Calculated properties

With r2SCAN+U, we obtain for Mo7(PO4)6 (space group P-1, No. 2) a calculated energy gap of 2.47 eV.
With HSE06+D3, we obtain for Pr2SeS2 (space group Pnma) a V/N of 24.1 Å3/atom.
Calculations on WMoO6 (space group P1) with DFT-r2SCAN yield a net spin moment of 0.00 μB/atom.
With DD-RSH-CAM with spin-orbit coupling, we obtain for ScInAl2O6 (space group R3, No. 146) a calculated energy gap of 6.51 eV.
With r2SCAN, against HSE06's band edges, we obtain for the hydrogen interstitial in ScAl3C3 (space group Pnma, No. 62) a ΔE_form(H_i, q = +1, EF = E_VBM) for a H2 gas reservoir of 0.46 eV.
Calculations on BeSiP2 (space group Pna21) with r2SCAN+rVV10 yield an E_form of -0.44 eV/atom.
Calculations on La3InTh2N4 (space group P63/mmc, No. 194) with DFT-r2SCAN yield a density of 8.36 g/cc, an energy relative to competing phases of 86 meV per atom, a cohesive energy of 5.93 eV/atom and a density of states at the Fermi level of 0.51 per eV per atom.
With DFT (LDA), we obtain for RuPt3 (space group R-3m, No. 166) a V/N of 14.3 Å3/atom.
Calculations on NaLi5Ga7AlSb2Te12 (space group P1, No. 1) with DD-r2SCANH with spin-orbit coupling yield a calculated energy gap of 1.98 eV.
With DFT-r2SCAN, we obtain for Y2MnSi4 (space group Amm2, No. 38) a density of 4.40 g/cc, an energy relative to competing phases of 95 meV per atom, a cohesive energy of 4.86 eV/atom and a density of states at the Fermi level of 0.39 per eV per atom.
With r2SCAN+U, we obtain for monoclinic double perovskite Sr2CoWO6 a net spin moment of 0.00 μB/atom.
Calculations on LiTi5Sb3 (space group P63/mcm) with DFT-r2SCAN yield a density of 6.30 g/cc, an energy relative to competing phases of 105 meV per atom, a cohesive energy of 4.10 eV/atom and a density of states at the Fermi level of 0.47 per eV per atom.